Computed values

With DFT-PBEsol, we obtain for the (110) surface of ScHf4Zn5 [P4/mmm] (6.9 Å film) a surface energy γ of 1.83 J m⁻².
With DFT-r2SCAN, we obtain for Sr<sub>2</sub>Ca<sub>3</sub>IrPd [P-1, No. 2] a D(E) averaged from about 0.4 eV below to about 0.4 eV above E<sub>F</sub> of 0.460 states/eV per atom and an excess enthalpy over a mechanical mixture of C2/m Sr<sub>2</sub>Ca<sub>3</sub>Ir<sub>2</sub> and C2/m Sr<sub>2</sub>Ca<sub>3</sub>Pd<sub>2</sub> of -10.79 meV per atom.
Calculations on an O<sub>N</sub> center (next to 2 Mg, 3 Nb and 1 Sc) in MgScNb<sub>2</sub>N<sub>4</sub> [P2/m, No. 10] (1 in 16) with AM05 (remark: doubtful: the cells may differ in a second way, such as a distortion that only some of them made, so their differences needn't come from the stated change) yield a D(E) averaged from about 0.4 eV below to about 0.4 eV above E<sub>F</sub> of 0.226 states/eV per atom.
With TASK, we obtain for the (010) surface of RbNa5As2 [Immm] (8.9 Å film) an electron affinity (EA) of 0.87 eV.